Within LAK on r²SCAN geometries, an O atom (bonded to 1 In and 2 Zn; to 1 In and 3 Zn without the defect; 2.52 Å from the defect) at an O vacancy (charge +2; the missing O was bonded to 2 In and 1 Ga; nearest metals Ga at 1.8 Å, In at 2.4 Å, In at 2.6 Å, Zn at 3.2 Å and In at 3.5 Å) in a-InGaZnO (In:Ga:Zn = 5:1:6) (remark: such values missed their lab check; a learned potential made the glass; the sign means little, as η is near 1) is found to have a ¹⁷O QCC (C_Q) of 4.56 MHz.
A C atom (bonded to 2 H, N and C; one of 3 alike) of intact adsorbed NEt3 on bare W(110) (coverage 0.88 per nm²) was studied in r²SCAN ΔSCF on r²SCAN+rVV10 geometries (remark: its lab check passed, but had no case like this), where its EB(C 1s) (EF = 0, calibrated to one experimental line) equals 285.71 eV.
Within r²SCAN+rVV10, the band of the antisymmetric deformation of CH3 bonded to N (mixed with the umbrella of CH3 bonded to N; the higher in wavenumber of 2 such; 16 modes per cell) at the reacting site after the step Ti(NMe2)4 → Ti(NMe2)3* + NMe2* on clean Ir(111) (in-plane cell area of 1.0 nm²) (remark: such values missed their lab check in r2SCAN+rVV10; the product may have lower forms) is found to have a harmonic band position averaged over modes with intensities as weights of 1473 1/cm and a harmonic band position after H → D exchange of 1059 1/cm.
Substitutional Te on the Ge site at the 90° Shockley partial dislocation in Ge (germanium) [Fd-3m, no. 227] (Burgers vector 1/6⟨112⟩, line along ⟨110⟩, glide plane (111), core structure: glide set, with the double-period reconstruction, one defect per 16.1 Å of line) was studied in r2SCAN meta-GGA (remark: this method missed its lab check in Si), where its defect–dislocation binding energy at midgap EF, q = +1 at the core and q = +2 in the bulk, positive for attraction equals 0.79 eV and its defect–dislocation binding energy for q = +1, positive for attraction equals 0.94 eV.
RuCp2 adsorbed on α-quartz SiO2(0001) with 9.7 F per nm² (molecularly adsorbed at 0.70 per nm²) was studied in r²SCAN+rVV10, where its adsorbate net charge from Bader analysis equals 0.03 e and its vacuum level shift upon adsorption equals -0.09 eV.
a regular Si-Si bond with added H and Cl near the interface of Si4O5N2 on Si(001) (located in Si, interface 1 at a distance of 1.0 Å) was studied in r2SCAN meta-GGA (remark: one site in one model; shallow levels aren't counted; the defect moves or rebonds away from this site), where its defect charge stable across the Si bandgap equals 0.00 e.
Within r²SCAN+rVV10, ZrO2:(Si,Ce) in the polar Pca2₁ phase, on 3.12% and 3.12% of cation sites respectively (0 GPa, one Zr30SiCeO64 quasirandom supercell, spatially uniform +P to −P switching, cross-plane oxygen motion through Pbcm) is found to have an average volume per cation in the transition-state structure of 33.31 Å³ and a calculated energy gap (at the transition state) of 2.29 eV.
W substituting for Ir at the Σ3 (112)[1-10] symmetric tilt grain boundary in CsCl-type IrAl (one solute atom per 0.88 nm²) was studied in r2SCAN meta-GGA (remark: not checked against measurements), where its impurity segregation energy at the most favourable site with respect to a substitutional lattice site in bulk IrAl (negative = exothermic) equals -0.13 eV.
A surface Al atom (bonded to 3 O, and to Cl of the adsorbate; 0.4 Å above the adsorbate-free surface's top heavy atom; Al-O 1.72 to 1.76 Å, Al-adsorbate Cl 2.20 Å) beside intact adsorbed SnCl4 on bare α-Al2O3(0001) (coverage 0.73 per nm²) was studied in HSE06 ΔSCF on r²SCAN+rVV10 geometries (remark: its lab check passed, but had no case like this; partly dissociated, with a bond stretched by over 18%; its calibration, in a metal, may not carry over; at best metastable, as a reacted form is lower), where its Al 2p3/2 BE (vs. E_vac of the adsorbate-free surface, one-point calibration to experiment) equals 78.33 eV.
Within HSE06-D3(BJ)//r²SCAN+rVV10, the etch step *InF3 + *O + HF(g) + HF(g) → *InF3-F + *O-H + HF(g) (HF splitting its H-F bond over InF3 and O, with a second HF as the proton's relay) on In2O3(111) (bixbyite), fluorinated with 10.1 F atoms per nm² (at a site with one In that starts bonded to O at 2.09, O at 2.17, O at 2.29, F at 2.11, F at 2.16 and F at 2.24 Å, 1.78 nm² cell) (remark: a surface atom is also pulled from its site; one edge is a state of the slab's back; the surface has many forms, and lower ones may exist) is found to have a calculated electronic band gap of the thin slab model at the end of the step, including surface states, with any evolved gas removed of 2.54 eV, a slab HOMO energy vs. vacuum after reaction, with any gas-phase product removed of -8.39 eV and a lowest unoccupied energy level of the slab relative to vacuum after the reaction step and removal of any gaseous product of -5.85 eV.
the gas-phase abstraction by atomic Cl from Co(tmeda)Cl2, giving Co(CH3N(CH3)CH2CHN(CH3)CH3)Cl2 and HCl (tmeda: tetramethylethylenediamine) was studied in PW6B95-D3(BJ)//ωB97X-D3(BJ) (remark: the same calculation in ωB97M-V missed its lab check on transition metals' reaction enthalpies; spin-contaminated), where its ΔH_rxn at 298 K equals -56.0 kJ mol⁻¹.
An unsupported (101) film with a thickness of 1.65 nm, made of Pt2Si (diplatinum silicide) [I4/mmm, no. 139] (15-atomic-layer slab, Pt-terminated on both sides, unrelaxed spacing of 0.82 Å to the subsurface Si layer) was studied in r2SCAN meta-GGA, where its DOS at EF equals 0.277 states/(eV atom).
The band of the Si-N stretch of NH2 bonded to Si (one mode per cell) at the reacting site after the step N-H* + SiMe2(NMe2)2 → N-SiMe(NMe2)2* + CH4 on β-Si3N4(0001) (NH2: 6.0 nm⁻², NH: 6.0 nm⁻²) (in-plane cell area of 1.5 nm²) was studied in r²SCAN+rVV10 (remark: not checked against measurements; the product may have lower forms), where its surface-normal component of the infrared intensity per cell equals 12 km/mol.
the gas-phase ligand exchange WHF5 + BH3 → WH2F4 + BH2F was studied in ωB97M-V//ωB97X-D3(BJ) (ωB97X-V for some structures), where its Eckart tunnelling correction κ for the highest-energy TS at 100 °C equals 1, its Eckart tunnelling correction κ for the highest-energy TS at 200 °C equals 1, its Eckart tunnelling correction κ for the highest-energy TS at 300 °C equals 1 and its Eckart tunnelling correction κ for the highest-energy TS at 400 °C equals 1.
atomic Rh adsorbed on Al/Rh-terminated RhAl(110) precovered with 3.0 Cl per nm² (1.01 nm² cell) was studied in rev-vdW-DF2, where its q_ads (Bader) equals -0.94 e, its change in work function due to adsorption equals -0.19 eV and its largest harmonic frequency of the adsorbed species equals 188 1/cm.
adsorbed Si2H6 on the silicon-terminated (10-12) surface of NbSi2 already bearing 7.8 CH3 per square nanometer (in-plane cell area 1.53 nm²) was studied in r²SCAN+rVV10//rev-vdW-DF2 (remark: the same calculation in rev-vdW-DF2 missed its lab check on clean surfaces; the surface itself rearranges; an adsorbed state may be short-lived; it may split as it lands; may include a further rebuilding of the surface), where its adsorption energy, with more negative values meaning stronger binding equals -0.27 eV.
A tin-on-zinc substitution (SnZn) in Zn4SeS3 [P-43m, no. 215] (ordered alloy) was studied in r²SCAN with HSE06 band edges (remark: a charge may not be stable), where its 0–0 transition energy for hole capture starting from charge state 0 equals 1.54 eV, its Franck–Condon relaxation energy on hole trapping by the 0 charge state equals 0.59 eV, its mean phonon energy ħω for hole capture at q = 0 equals 26 meV, its lower bound on the HR factor for hole capture at charge 0 equals 22.6, its classical hole capture barrier from the configuration coordinate diagram (initial charge 0) equals 0.38 eV and its photoluminescence linewidth at 300 K for recombination of a valence-band hole with the defect in charge state 0 equals 0.43 eV.
Within HSE06-D3(BJ)//r²SCAN+rVV10, the reaction GeH3CH3(g) → GeH2CH3* + H* (dissociative adsorption) at neighbouring atoms of two dimers in one row (bare Si and bare Si) on hydrogen-passivated (2×1) reconstruction of the silicon (001) surface, outside the reaction site (A = 2.36 nm² per surface cell) (remark: not checked against measurements) is found to have an E_ads before reaction (negative = bound) of -0.48 eV and an E_rxn (product vs. separated reactants) of -2.77 eV.
Within RPBE, Sn at the coincidence interface of Mo(110) with N-terminated TiN(111) (one solute atom per 0.98 nm², matched at 14:13 surface cells, rotated by 0.8°, TiN strained by 0.2% and -2.7%) (remark: the same calculation in r2SCAN missed its lab check; an idealized interface, with no sites tried inside the TiN; the fracture surfaces are metastable) is found to have a Rice-Wang change in work of separation per solute atom, solute on the TiN fracture surface (negative if embrittling) of -2.32 eV.
Within optB88-vdW//rev-vdW-DF2, atomic I adsorbed on Co/Si-terminated CoSi(100) precovered with 2.6 acac per nm² (1.56 nm² cell, acac: acetylacetonate) (remark: the same calculation in rev-vdW-DF2 missed its lab check on clean surfaces; the layer rearranges into a higher form than its reference, and a lower one may exist; the clean surface's cell may differ in width) is found to have a change in adsorption energy relative to the clean surface (positive = weaker binding) of 0.29 eV.
Within r2SCAN meta-GGA, the H-N interstitial pair in Ru (ruthenium) [P6_3/mmc, no. 194] (pair at 4.26 Å in a cell of 96 lattice sites, no bridging host atoms, 6 Ru in the first shell of H, 6 in that of N) (remark: not checked against measurements) is found to have a binding energy (positive for attraction) of 0.009 eV.
A selenium vacancy (VSe) in ZnSe (zinc selenide) (total magnetization (μB): 1 for q = +1, 0 for q = 0) was studied in HSE06 hybrid DFT (remark: one charge is never the lowest (negative U); one vibration describes it poorly; such barriers missed their lab check, and real ones can be far lower), where its classical electron trapping barrier from configuration-coordinate potential energy curves, defect charge +1 before capture equals 0.02 eV.
CH3O(a) → CH3(a) + O(a) on CoSi2(110)-Co/Si was studied in optB88-vdW//rev-vdW-DF2 (remark: the same calculation in rev-vdW-DF2 missed its lab check), where its forward barrier Ea,fwd, referenced to the adsorbed reactant equals 1.22 eV.
Within r²SCAN ΔSCF, a Ga atom (neighbours O at 1.82, 1.85 and 1.86 Å; H at 1.57 Å; nearest metal Ga at 3.14 Å; 1.57 Å from the defect) at an O vacancy holding one H (charge -1; as H on metal; the missing O was bonded to 1 In and 2 Ga; nearest metals In at 1.7 Å, Ga at 1.9 Å, Ga at 2.4 Å, In at 3.2 Å and Ga at 3.4 Å) in amorphous In-Ga-O with In:Ga = 2:1 (remark: not checked against measurements; a learned potential made the glass; it may ionize in a larger cell; metals trap two of the electrons, and in HSE06 such forms are almost never as stable as charge +1; without the cell's charged background, about 0.2 eV higher per unit of positive charge) is found to have a XPS chemical shift ΔEb of the Ga 2p level relative to its mean in the defect-free film of -0.47 eV.
Within r²SCAN+rVV10, the reaction W-O + H2S → W-SH + H-O of one molecule with one W-O bond in amorphous WO3 (at one 1.7 Å bond picked for a low product, with the attacked W bonded to 4 O, and the leaving O to 1 W) (remark: barely checked against measurements; a learned potential made the glass; other bonds change too; its cells are open ones, with large voids; probably about 0.2 eV too low, to judge by coupled cluster on molecules; the search is unsure in glasses with a metal; the attacked bond doesn't fully break) is found to have a reaction barrier measured from the molecule's most stable state beside the bond of 0.73 eV.
An O atom (bonded to H and O) of intact adsorbed H2O2 on clean Co(0001) (surface coverage 1.19 nm⁻²) was studied in r²SCAN ΔSCF on r²SCAN+rVV10 geometries (remark: not checked against measurements; at best metastable, as a reacted form is lower), where its vacuum-referenced O 1s binding-energy shift ΔEb (adsorbate-free work function φ added) from O attached to H and O in gaseous H2O2 equals -4.28 eV, its initial-state part of the O 1s shift (relative to O bonded to H and O in gaseous H2O2, after adding the adsorbate-free surface's work function) equals 0.76 eV and its final-state (screening) part of the O 1s shift (relative to O bonded to H and O in gaseous H2O2, after adding the adsorbate-free surface's work function) equals -5.04 eV.
N on O's site next to Na on Mg's site in MgO [Fm-3m] (charge +1, spin 1/2, about Cs symmetry, nucleus: Na with 5 O at 2.20 to 2.23 Å and 1 N at 2.70 Å, part of the defect, 2.7 Å from the atom with the most spin) was studied in PBEsol on HSE06 geometries (remark: this charge is never the stable one; the isotropic part lacks core polarization), where its isotropic ²³Na HFCC equals -0.84 MHz and its ²³Na axial hyperfine parameter b (with A∥ = a + 2b) equals 0.58 MHz.
Within ωB97X-V, the formation of NiH(CH3)Cl2 from NiCl2 and CH4 by gas-phase oxidative addition (remark: a species has a lower, rearranged form) is found to have an internuclear distance R(C-H) of the ruptured bond in the reaction product of 2.13 Å, a Mayer bond order between the formerly bonded C and H atoms in the product of 0.08, a Ni-C distance in the product (new bond) of 1.90 Å, a Mayer bond order of the new Ni-C bond in the product of 0.91, a Ni-H distance in the product (new bond) of 1.39 Å and a Mayer bond order of the new Ni-H bond in the product of 0.82.
an isolated TiO2(101) slab of 6 cation layers cleaved from bulk anatase (I41/amd) ((2×1) surface supercell, unpassivated, 1 Ta_Ti + 1 N_O per 39 Å², dopants in the top cation layer) was studied in r²SCAN+rVV10 (remark: not checked against measurements; the k-mesh can miss a band edge), where its ionization energy of the surface near the dopants equals 7.46 eV, its E_vac − E_VBM at the far surface equals 7.55 eV, its χ (dopant-side surface) equals 4.99 eV, its surface electron affinity on the side of the slab furthest from the dopant atoms equals 5.08 eV and its calculated energy gap (counting any surface states) equals 2.47 eV.
Cl substituting for Ti at the coincidence interface of C54 TiSi2(001) with N-terminated wurtzite AlN(000-1) (one solute atom per 0.79 nm², matched at 4:9 surface cells, rotated by 0.1°, AlN strained by 2.5% and 1.9%, with a the shortest axis and c the longest) was studied in r2SCAN meta-GGA (remark: not checked against measurements; an idealized interface, with no sites tried inside the AlN; the solute relaxes over 1 Å off that site), where its impurity segregation energy at the most favourable site with respect to a substitutional lattice site in bulk TiSi2 (negative = exothermic) equals -3.04 eV.
a (001)-oriented polar orthorhombic Hf0.5Zr0.5O2 film (space group Pca2_1) between two short-circuited TiN(110) electrodes (8-cation-layer ordered-alloy film, NaCl-type TiN coherently strained to it, single domain, atomically abrupt interfaces, cubic fluorite as the polarization reference) was studied in RPBE on r²SCAN+rVV10 geometries (remark: not checked against measurements), where its electric field across the film thickness (negative when opposing the polarisation) equals -7.4 MV/cm.
the ligand-exchange equilibrium [Zr(OH)2(H2O)6]²⁺ + C10H16N2O8 ⇌ [Zr(C10H14N2O8)(H2O)2]²⁺ + 6 H2O in water (ligand, in any protonation state: ethylenediaminetetraacetate) was studied in PBE0-D3(BJ)/SMD//B3LYP-D4 with no outer waters (remark: not checked against measurements, and ωB97M-V/SMD's mean absolute error on binding constants is 9.3 log units), where its logarithm of the equilibrium constant (log_10 K) at 25 °C equals 22.7.